{"compound": "a-InGaZnO₄ (cooling rate 270 K/ps)", "system": "O atom (neighbours Zn at 1.98 Å (which has 4 O), Zn at 1.99 Å (5 O), In at 2.04 Å (4 O), Zn at 2.18 Å (4 O); 3.21 Å from the defect) at an O vacancy (charge +2; the missing O was bonded to 2 In and 1 Ga; nearest metals Ga at 1.9 Å, In at 2.4 Å, In at 2.6 Å, Ga at 3.5 Å and Ga at 3.5 Å)", "method": "r²SCAN", "remark": "not checked against measurements; a learned potential made the glass; without the cell's charged background, about 0.2 eV higher per unit of positive charge; with the core hole its sign may differ", "initial-state oxygen 1s core-electron binding energy minus its mean value in the film without defects [eV]": 0.25, "initial-state ΔBE(O 1s) vs. the same atom without the defect [eV]": 1.04}